First-principles data

BaNi2As2O8 (R-3), Al_Ni defect, site fraction 1/8 by DFT (r2SCAN) => a 4.939 Å, c-axis length 23.86 Å, doped-site bond distance d_avg, averaged over the 6 nearest neighbours 1.914 Å, change in average atomic volume 0.249 %
Hf3PtSe8 (C2/m), two-dimensional (2D) nanosheet, 1L by N12 => E_vac − E_VBM 5.07 eV
AuNi5Se8 (F-43m), neutral Se vacancy (next to 1 Au and 3 Ni), 28-atom cell by TM => D(E) averaged from about 0.4 eV below to about 0.4 eV above EF 0.617 states/eV per atom
Sc2ZrAl6 (10-10) surface (P6/mmm), 13.3 Å thick layer by DFT (r2SCAN) => work function 4.33 eV
In5GaAs3Sb3 (P3m1), Vac_In^0 defect (site 5 of 5), 36-atom host supercell, chemical potentials taken from the elemental phases by rev-vdW-DF2 (remark: doubtful: it includes the strain energy of another functional's geometry) => formation enthalpy 1.55 eV
In4NPAs2 (Pmm2), P_In^0 defect (next to 2 N), supercell of 32 atoms by hybrid DFT (HSE06) => theoretical largest gap near EF 0.635 eV, theoretical E_gap (HOMO-LUMO) 0.635 eV
Hf3Si2 (P4/mbm), Au_Si defect, site fraction 1/12 by vdW-DF-cx (remark: doubtful: it includes the strain energy of another functional's geometry) => substitutional energy 1.50 eV
Zr2Si (I4/mcm), Cd_Si defect, Cd doping level: 12.5% by DFT (r2SCAN) => a 6.657 Å, c-axis length 5.359 Å, doped-site bond distance d_avg, averaged over the 10 nearest neighbours 2.881 Å, change in average atomic volume 2.025 %
Sc2Te3 (11-20) surface (R-3), 10.6 Å thick layer by vdW-DF3-opt1 (remark: doubtful: it includes the strain energy of another functional's geometry) => surface energy per unit area 0.69 J/m2
LaPd4Zn (Cmmm), Vac_Zn^0 defect, supercell of 36 atoms by DFT-PBEsol => D(E) averaged from about 0.4 eV below to about 0.4 eV above EF 0.429 states/eV per atom
In12SnBi3 (P4/mmm), Sn_Bi^0 defect (site 1 of 2), 32-atom host supercell, chemical potentials taken from the elemental phases by DFT-PBEsol => formation enthalpy -0.04 eV
GaAl3P3As (11-20) surface (P3m1), 9.7 Å thick layer by HISS => theoretical direct gap Eg,dir 2.833 eV
Pt4NiAg (P4/mmm) by PBEsol+DMFT => largest paramagnetic-state d-shell local moment at long times 0.367 Bohr magnetons, maximum equal-time d-shell moment 1.073 Bohr magnetons, quasiparticle mass renormalization 1.290
InAl2NP2 (I-4m2), (100) surface, 5.6 Å film by HISS => theoretical direct gap Eg,dir 1.184 eV
Nb3CrAl2C2 (P3m1) by DFT-PBEsol => atomic volume 13.5 Å³/atom
La6InSn2 (P-62m), (10-10) surface, 15.0 Å film by DFT (r2SCAN) => D(E) averaged from about 0.2 eV below to about 0.2 eV above EF 1.417 states/eV per atom
Sc4PAsBiSb (Imma) by DFT (r2SCAN) => Sb–neighbour distance averaged over the 6 closest atoms 2.844 Å
MgZnGa4O8 (C2/m), Cd_Ga defect (4-fold site), site fraction 1/8 by BLYP+D3(BJ) => net spin magnetic moment per cell 1 Bohr magnetons, maximum spin magnetic moment on a single atom 0.246 Bohr magnetons
Cs2K2HgSb2 (R-3m), (11-20) surface, 15.2 Å film by PET-OMAD-S (machine-learned potential) => surface energy per unit area 0.19 J/m2
WMoVSe6, Va_Se^0 defect (next to 1 V and 2 W) in a sheet, supercell of 27 atoms by hybrid DFT (HSE06) (remark: doubtful) => conduction band minimum below the vacuum level 4.80 eV
Mn2NiAl3 (110) surface (P4/mmm), 7.8 Å thick layer by hybrid DFT (HSE06) => work function 4.45 eV
Ca3GeN3 (R-3), C_N defect, site fraction 1/12 by hybrid DFT (HSE06) (remark: doubtful: the run may have ended in a false, metastable or unconverged electronic or spin state) => theoretical largest gap near EF 0.834 eV, theoretical E_gap (HOMO-LUMO) 0.000 eV, net spin magnetic moment per cell 0.251 Bohr magnetons, maximum spin magnetic moment on a single atom 0.069 Bohr magnetons
Ti5WGe2Si2 (Cmmm), (010) surface, 6.5 Å film by DFT-PBEsol => work function 3.93 eV
Nb2CoNi3 (P63/mmc) by DFT-PBEsol (remark: without LO-TO splitting) => highest phonon wavenumber at q = 0 (without LO–TO splitting) 388 cm^-1